DFT results

Calculations on an O atom (bonded to 2 In and 1 Ga; 3.37 Å from the defect) at an O vacancy (charge 0; the missing O was bonded to 1 In and 2 Ga; nearest metals In at 1.6 Å, Ga at 1.7 Å, Ga at 2.1 Å, Ga at 3.5 Å and Ga at 3.7 Å) in amorphous phase of In-Ga-Zn-O with 1:2:1 cation stoichiometry with LAK on r²SCAN geometries (remark: such values missed their lab check; a learned potential made the glass) yield a quadrupole coupling C_Q of ¹⁷O of 4.70 MHz. Calculations on an O atom (bonded to 2 Ga and 1 Zn at 1.85 to 2.05 Å) in amorphous phase of In-Ga-Zn-O with 1:3:2 cation stoichiometry (quenched structure 3, no defects) with r²SCAN with semicore states (remark: such values missed their lab check; a learned potential made the glass) yield a quadrupole coupling C_Q of ¹⁷O of 3.81 MHz. Calculations on the gas-phase reaction NbCl5(NH2Me) → NbCl5 + MeNH2 with r²SCAN-D4//PBE0-D3(BJ) (remark: not checked against measurements) yield a bond dissociation enthalpy at 298 K of 115.0 kJ/mol. With rev-vdW-DF2 on r²SCAN+rVV10 geometries, we obtain for the reaction Sn-O + HF → Sn-F + H-O of one molecule with one Sn-O bond in SnO₂ glass (search over bonds of this kind, lowest result) (remark: the same calculation in r2SCAN+rVV10 missed its lab check on reaction energies; a learned potential made the glass; the search is unsure in glasses with a metal; the attacked bond doesn't fully break) a reaction energy (from the free gas and the empty glass, negative if favourable) of -1.29 eV. With r²SCAN-D4//ωB97X-D3(BJ), we obtain for the gas-phase dissociative electron attachment e⁻ + MoEtCl4 → MoCl4 + C2H5⁻ (remark: not checked against measurements) a thermochemical threshold energy at 0 K of 1.31 eV. With r2SCAN, we obtain for the Ga_Si–C_Si complex in quartz (SiO₂) in P3₂21, trigonal (charge -1, atom: O with 1 C at 1.33 Å and 1 Ga at 1.85 Å, 1.3 Å from the defect) a Bader charge of O (ground state) of -1.27 e and a change in the Bader charge of O (from the perfect crystal) of 0.36 e. Calculations on an isolated neutral Sc–Ba atom pair (Ba → Sc (at rest), vs. E_lab, classical scattering on the repulsive part of V(r), lowest state found) with scalar-relativistic r²SCAN (remark: not checked against measurements) yield a nuclear stopping cross section (at 405 eV) of 736 eV Å², a nuclear stopping cross section (at 1216 eV) of 1330 eV Å², a nuclear stopping cross section (at 4055 eV) of 2230 eV Å² and a nuclear stopping cross section (at 12164 eV) of 3410 eV Å². Calculations on AlN (wurtzite), In content 12.5% and Gd content 12.5% of cation sites (0 GPa, Al₃₆In₆Gd₆N₄₈ quasirandom supercell, single configuration) with LDA (remark: the same calculation in r2SCAN+rVV10 missed its lab check) yield an optical permittivity perpendicular to c of 5.35 and an optical permittivity along c of 5.54. Calculations on Ir(EtCp)(cod) adsorbed on Ir(111) precovered with 1.2 (EtCp) per nm² (1.61 nm² cell, cod: 1,5-cyclooctadiene) with RPBE//rev-vdW-DF2 (remark: the same calculation in rev-vdW-DF2 missed its lab check on clean surfaces; it binds differently on the clean surface) yield a change in adsorption energy from the clean surface (positive if weaker) of 0.60 eV. With PBEsol, we obtain for Mn diffusion in bulk fcc Cu (remark: the same calculation in r2SCAN missed its lab check) a migration barrier of the pair of substitutional Mn and a vacancy on Cu sites of 0.78 eV. Calculations on gaseous N2F4 (name: tetrafluorohydrazine) with ωB97X-D3(BJ) yield a zero-point energy of 0.505 eV, a lowest harmonic wavenumber of 124 cm-1 and a highest harmonic wavenumber of 1110 cm-1. With PBEsol, we obtain for tetragonal ZrO₂:Y,Nb (P42/nmc, 3.12% Y and 3.12% Nb relative to all cations) (0 GPa, Zr₃₀YNbO₆₄ quasirandom supercell, single configuration) (remark: the same calculation in r2SCAN+rVV10 missed its lab check) an energy relative to the polar Pca21 phase of 20.2 meV per formula unit. Calculations on a vacuum-separated ZrO₂ (001) slab containing 6 cation planes and constructed from the non-centrosymmetric orthorhombic structure (space group Pca2_1) (polar axis [001], coverage of 1 H₂O per 27 Å² on each face, with 1 H⁺ per 27 Å² shifted from the positive face to the negative face) with HSE06 on r²SCAN+rVV10 geometries (remark: not checked against measurements; sensitive to the arrangement of H; the k-mesh can miss a band edge) yield an electron affinity (from the bulk band edge, polarization's positive face) of 2.02 eV and an electron affinity (from the bulk band edge, polarization's negative face) of 1.01 eV. With rev-vdW-DF2, we obtain for CH₃N(C)CH₂CH₂NC(a) → CH₃N(C)CH₂CHNC(a) + H(a) on CoAl(110)-Al/Co (remark: this method missed its lab check) an activation barrier from the adsorbed reactant of 1.34 eV. With ωB97M-V//ωB97X-D3(BJ), we obtain for ion-pair production in the gas phase (e + CHBrI → CHBr⁺ + I⁻ + e) (remark: not checked against measurements) a thermochemical threshold energy at 0 K of 8.36 eV. Calculations on gaseous SnCl2(OH)2 with PBE0-D3(BJ) yield a Sn-Cl distance (centre to ligand) of 2.306 Å, a Sn-O distance (centre to ligand) of 1.932 Å, an intrinsic atomic orbital charge on the central Sn of 1.61 e and a Bader charge on the central Sn of 2.28 e.